First-principles data

Crystal	Symmetry	Functional	Result
W2Al3Ge	P1, triclinic	r2SCAN	states at Fermi level with spin-orbit coupling 0.25 per eV per atom
BaCaPt2Sn4	Amm2, orthorhombic	r2SCAN	states at Fermi level with spin-orbit coupling 0.34 per eV per atom
Y6Rh2Sn	Immm, orthorhombic	r2SCAN	states at Fermi level with spin-orbit coupling 0.66 per eV per atom
Mn3Pt5	Cmmm, orthorhombic	r2SCAN	states at Fermi level with spin-orbit coupling 0.44 per eV per atom; cohesive energy with spin-orbit coupling 5.05 eV/atom
GaHf6N3	P21/m	r2SCAN	states at Fermi level with spin-orbit coupling 0.43 per eV per atom
Sr3Ag3Sn8	C2/m, monoclinic	r2SCAN	states at Fermi level with spin-orbit coupling 0.32 per eV per atom
CrSnTe3	P2_1/m, monoclinic	r²SCAN+rVV10	states at Fermi level with spin-orbit coupling 0.38 per eV per atom
LaMgPt	P-62m, hexagonal	r2SCAN	states at Fermi level with spin-orbit coupling 0.78 per eV per atom; cohesive energy with spin-orbit coupling 4.51 eV/atom
La2Pt3AgSi4	P-4m2, tetragonal	r2SCAN	states at Fermi level with spin-orbit coupling 0.42 per eV per atom
Sr2MnPt4Ge3	P-4m2, tetragonal	r2SCAN	states at Fermi level with spin-orbit coupling 0.41 per eV per atom
TaNi4P2	P4_2/mnm, tetragonal	r2SCAN	states at Fermi level with spin-orbit coupling 0.62 per eV per atom; cohesive energy with spin-orbit coupling 5.25 eV/atom
Mg3Pd2PtIn3	P-62m	r2SCAN	states at Fermi level with spin-orbit coupling 0.31 per eV per atom